[PET-OMat-S (machine-learned potential)] B3P2Sb (space group P3m1), biaxial ε∥ = +1%, (0001) plane: energy relative to the unstrained structure = 2.725 meV atom⁻¹, average in-plane normal stress (+ tensile, − compressive) = 3.093 GPa